Simulation summary

Task: estimate the LAK on r2SCAN geometries result for GaAlAs₂ in the P-4m2 structure with 3.12% substitution of As by Si (6.8×10²⁰ cm⁻³) (ordered alloy, periodic array of neutral dopants, at the undoped r2SCAN lattice, no spin-orbit coupling) (remark: not checked against measurements).
Answer: Γ-valley energy relative to the conduction band minimum in the undoped host 0.143 eV, change with doping in the energy of the zone-centre valley relative to the conduction band edge 0.010 eV, energy of the conduction valley at 0.94 along Γ→M above the CBM, undoped host 0.248 eV and variation with doping of E_c − E_CBM for the valley at 0.94 of the way from Γ to M -0.012 eV

Task: estimate the r²SCAN result for GaAlAs₂ in the P-4m2 structure with 1.56% substitution of As by Te (3.4×10²⁰ cm⁻³) (ordered alloy, periodic array of neutral dopants, at the undoped r2SCAN lattice, no spin-orbit coupling) (remark: not checked against measurements).
Answer: Γ-valley energy relative to the conduction band minimum in the undoped host 0.074 eV, change with doping in the energy of the zone-centre valley relative to the conduction band edge 0.003 eV, energy of the conduction valley at 0.94 along Γ→M above the CBM, undoped host 0.304 eV and variation with doping of E_c − E_CBM for the valley at 0.94 of the way from Γ to M -0.011 eV

Task: estimate the r²SCAN result for P-4m2 GaAlAs₂ doped with 1.4×10²¹ cm⁻³ C (12.5% of the Ga sites) (ordered alloy, periodic array of neutral dopants, at the undoped r2SCAN lattice, no spin-orbit coupling) (remark: not checked against measurements; its carriers are neither clearly free nor bound).
Answer: Γ-valley energy relative to the conduction band minimum in the undoped host 0.074 eV and energy of the conduction valley at 0.94 along Γ→M above the CBM, undoped host 0.303 eV